r²SCAN predicts that Cl-substituted cubic SrTiO3 (Pm-3m) ([Cl] = 6.2×10²⁰ cm⁻³, 1.23% of O sites) (regularly spaced neutral dopants, constrained to the pristine r2SCAN cell, no SO coupling) (remark: not checked against measurements; forms that distort the whole host were lower) has an EF − EC of 0.116 eV. transition-state theory on HSE06-D3(BJ)//r²SCAN+rVV10 with a CCSD(T) cluster correction gives the reaction O-SiHCl2* + H2O2 → O-SiHCl(OOH)* + HCl (co-reactant's ligand exchange; following O-H* + SiHCl3 → O-SiHCl2* + HCl; the grafted Si is bonded to one O of the surface) on α-cristobalite SiO2(101) with 4.9 single silanols per nm² (1.63 nm² cell) (remark: r2SCAN+rVV10 missed its lab check on barriers; a higher saddle may lie on the way) a log_10 k(300 °C) for barrier crossing by the adsorbed reactant (k in s⁻¹) of 4.8 and a log_10 k(400 °C) for barrier crossing by the adsorbed reactant (k in s⁻¹) of 5.7. HSE06 on r²SCAN geometries gives an H atom (neighbours Zn at 1.63 Å (which has 3 O), Zn at 1.86 Å (5 O), In at 2.01 Å (5 O), Zn at 2.16 Å (4 O); nearest O at 2.38 and 2.41 Å) at interstitial H (charge -1; as H on metal; nearest metals Zn at 1.6 Å, Zn at 1.9 Å, In at 2.0 Å, Zn at 2.2 Å and In at 3.4 Å) in a-InGaZnO (In:Ga:Zn = 5:1:6) (remark: such values missed their lab check, which had only other elements; a learned potential made the glass; usually not the lowest form at this charge) a quadrupolar coupling C_Q(²H) of 0.039 MHz and an electric-field-gradient (EFG) asymmetry η of 0.54. HSE06 on r²SCAN geometries gives a Zn atom (bonded to 3 O at 1.84 to 2.01 Å) in amorphous Ga-Zn oxide (Ga:Zn = 1:2) (defect-free, quenched sample 7) (remark: such values missed their lab check; a learned potential made the glass) a zinc-67 quadrupolar coupling C_Q of 53.6 MHz. r²SCAN ΔSCF on r²SCAN+rVV10 geometries gives an N atom (bonded to 2 N, and to Ta of the surface) of intact adsorbed benzotriazole on bare cubic TaN(100), distorted (coverage 0.65 per nm²) (remark: not checked against measurements; the thin slab distorts; the surface is metastable, as it has a lower form; the slab is probably too thin, so it may be 0.4 eV off) a core-level N 1s binding-energy shift (relative to N bonded to 2 N in gaseous benzotriazole, after adding the adsorbate-free surface's work function) of -3.70 eV, an initial-state part of the N 1s shift (relative to N bonded to 2 N in gaseous benzotriazole, after adding the adsorbate-free surface's work function) of -0.80 eV and a final-state (screening) part of the N 1s shift (relative to N bonded to 2 N in gaseous benzotriazole, after adding the adsorbate-free surface's work function) of -2.90 eV. BEEF-vdW on rev-vdW-DF2 geometries predicts that an ordered monolayer of the aminosilane C22H49NSi (O-H* + R-SiMe2(NMe2) → O-SiMe2R* + HNMe2, R = octadecyl) on hydroxylated α-Al2O3(1-102), with 4.1 terminal OH and 4.1 bridging OH per nm² (2.74 molecules per nm², 2 per cell) (remark: this kind of calculation missed its lab check; such changes were mostly too negative) has a change in work function after coating, taken as the vacuum-level step with band bending neglected of 0.15 eV. r²SCAN gives the recoil ejection of S from the surface of (110)-oriented copper with 11.2 × 10¹⁴ sulfur atoms/cm² added to its bare surface (0.72 nm² slab at 0 K, outermost S launched along the outward normal, 4 bonds to substrate Cu) (remark: this method missed its lab check on differences between elements' cohesive energies) an unrelaxed removal energy of neutral S (all atoms fixed) of 5.50 eV. r²SCAN predicts that cleavage along a (100) plane doped with In at Mo sites in Mo [#229] (indium sheet concentration 2.52/nm², equivalent to 1 in every 4 primitive planar cells, neutral supercell, split at an interlayer distance of 1.58 Å) (remark: not checked against measurements; r2SCAN probably overstates the clean faces' magnetism) has a W_sep(with In) − W_sep(pure) per In atom for rigid cleavage of -2.82 eV, a σ_max of the rigid traction–separation curve of 37.2 GPa and a relative shift of the maximum traction from the pure-crystal value of -13.2 %. PBEsol predicts that monoclinic (P21/c) ZrO2 with Al on 3.12% of the cation sites and V on 3.12% of the cation sites (stress-free, one quasi-random Zr30AlVO64 cell) (remark: not checked against measurements) has a minimum pseudocubic lattice parameter of 5.115 Å, a pseudocubic lattice parameter bpc, with apc ≤ bpc ≤ cpc of 5.162 Å and a longest edge of the pseudocubic cell of 5.315 Å. transition-state theory on RPBE with PBEsol's prefactor predicts that a single Sb adatom at a close-packed step of V(110) (remark: the same calculation in r2SCAN+rVV10 missed its lab check on barriers; the prefactor is assumed, and may be tenfold off) has a kex,down per path (T = 25 °C) of 2.9e+07 s⁻¹, a kex,down per path (T = 100 °C) of 2.5e+08 s⁻¹, a kex,down per path (T = 250 °C) of 3e+09 s⁻¹ and a kex,down per path (T = 400 °C) of 1.2e+10 s⁻¹. r²SCAN predicts that a Zn atom (bonded to 4 O; 2.90 Å from the defect) at interstitial H (charge -1; as a hydroxyl; nearest metals Zn at 2.2 Å, In at 2.5 Å, Zn at 2.5 Å, Zn at 2.6 Å and Zn at 2.7 Å) in amorphous In-Zn-O with In:Zn = 1:2 (remark: such values missed their lab check; a learned potential made the glass; it may ionize in a larger cell; metals trap two of the electrons, and in HSE06 such forms are almost never as stable as charge +1; includes a lasting rearrangement of the glass) has a zinc-67 quadrupolar coupling C_Q of -13.5 MHz and an electric-field-gradient (EFG) asymmetry η of 0.70. r²SCAN predicts that an In atom (bonded to 6 O; 3.01 Å from the defect) at interstitial H (charge -1; as a hydroxyl; nearest metals Ga at 2.4 Å, Ga at 2.6 Å, Zn at 2.7 Å, Ga at 2.8 Å and In at 3.0 Å) in a-InGaZnO (In:Ga:Zn = 1:4:1) (remark: such values missed their lab check, which had only other elements; a learned potential made the glass; it may ionize in a larger cell; metals trap two of the electrons, and in HSE06 such forms are almost never as stable as charge +1) has a C_Q(¹¹⁵In) of 172 MHz and an electric-field-gradient (EFG) asymmetry η of 0.44.